Computed values

Formula & System & Functional & Remark & Result \\
\hline
thermal ALD of Mo on Mo(110) from MoH2(EtCp)2, then O2, then CH3OH & doses: 10 Pa for 2 s then 100 Pa for 10 s then 100 Pa for 10 s, with 5 s purges & a mean-field microkinetic model on rev-vdW-DF2 (worse than guessing on published processes) & this model missed its lab check; the precursor already loosens a ligand as it lands; the model has no sink for the precursor's carbon, so any that stays limits growth; saturation is unsure, as dense layers rebuild the surface; no growth of Mo, with solid MoO2 favoured; that may be false, as this functional puts deposition too far uphill & net areal density of Mo atoms added per cycle at 100 °C 0.00 atoms/nm² \\
three-step thermal ALD of MoSi$_2$ with MoCl$_5$, SiCl$_4$ and H$_2$ pulses, in that order, on Si-terminated tetragonal MoSi$_2$(112) & doses: 10 Pa for 2 s then 100 Pa for 10 s then 100 Pa for 10 s, with 5 s purges & a mean-field microkinetic model on r2SCAN+rVV10//rev-vdW-DF2 (worse than guessing on published processes) & this model missed its lab check; some by-products' volatility is assumed; saturation is unsure, as dense layers rebuild the surface; etching, with solid MoCl2 favoured; that may be false, as this functional puts deposition too far uphill & net areal density of Mo atoms added per cycle at 200 °C -0.25 atoms/nm²; net areal density of Si atoms added per cycle at 200 °C -0.50 atoms/nm² \\